First-principles data

Within r²SCAN+rVV10, Sr on the Ge site in α-GeSe (Pnma) is found to have a closest strontium–selenium distance, charge state 0 of 3.02 Å and an off-centre displacement of the Sr atom at charge 0 of 0.58 Å.